Computed values

When the gas-phase ligand exchange NbI5 + Si2H6 → NbHI4 + SiH3SiH2I is calculated with ωB97X-D3(BJ), the interatomic distance R(Nb-H) of the newly created bond in the first product is 1.69 Å, the Mayer bond index for the Nb-H bond formed in the first product is 0.92, the charge on Nb in the first product from Hirshfeld population analysis is 0.45 e, the new Si–I bond length in the second product is 2.43 Å, the BO_Mayer(Si–I) of the new bond in product 2 is 1.12 and the partial atomic charge (Hirshfeld) of the reaction-center Si in product 2 is 0.19 e. We ran ωB97X-D3(BJ) on the gas-phase insertion NbH3Cp2 + SiH2 → NbH2(SiH3)Cp2 and found that its Nb–H bond distance (reacting bond, first reactant) is 1.74 Å, its Mayer bond order of the reacting Nb-H bond in the first reactant is 0.85 and its atomic charge of Nb in the first reactant from Hirshfeld population analysis is 0.41 e. We ran ωB97X-D3(BJ) on the gas-phase ligand exchange NbF5 + SiH(CH3)3 → NbHF4 + SiF(CH3)3 and found that its interatomic distance R(Nb-H) of the newly created bond in the first product is 1.73 Å, its Mayer bond index for the Nb-H bond formed in the first product is 0.96, its charge on Nb in the first product from Hirshfeld population analysis is 1.05 e, its new Si–F bond length in the second product is 1.62 Å, its BO_Mayer(Si–F) of the new bond in product 2 is 1.07 and its charge on the silicon centre in the second product by Hirshfeld partitioning is 0.45 e. We ran PBE0-D3(BJ) on gaseous NbHF4 and found that its distance from the central Nb to the ligand H atom is 1.730 Å, its shortest Nb-F bond in the coordination sphere of the central atom is 1.833 Å, its longest center-to-ligand Nb-F distance is 1.858 Å, its IAO partial charge of the central Nb atom is 1.94 e and its Bader charge of the central Nb atom is 2.86 e.